{"formula": "Pb4S3O", "sg": "Pm", "xc": "rVV10", "avg. distance from O to its 4 NNs [angstrom]": 2.653, "avg. distance from S to its 4 NNs [angstrom]": 2.952}
{"formula": "Pb4SO3", "sg": "Pm", "xc": "rVV10", "avg. distance from O to its 4 NNs [angstrom]": 2.522, "avg. distance from S to its 4 NNs [angstrom]": 2.686}